Simulation summary

Task: estimate the rev-vdW-DF2 result for Zr2SiAsPo2 (P-4m2, tetragonal).
Answer: density 7.90 g/cm³ and states at Fermi level 0.26 per eV per atom

Task: estimate the r2SCAN result for Rh6BaB4 (P6/mmm, hexagonal).
Answer: density 8.37 g/cm³, energy above competing phases 56 meV/atom, cohesive energy 5.81 eV/atom and states at Fermi level 0.26 per eV per atom

Q: What does r2SCAN give for V6SnO12 (R-3, rhombohedral)?
A: The density is 5.39 g/cm³, the energy above competing phases is 69 meV/atom, the cohesive energy is 5.92 eV/atom and the states at Fermi level is 0.34 per eV per atom.

Task: estimate the r2SCAN result for Cd2SrO3 (Cmcm, orthorhombic).
Answer: density 5.93 g/cm³, energy above competing phases 62 meV/atom and cohesive energy 3.83 eV/atom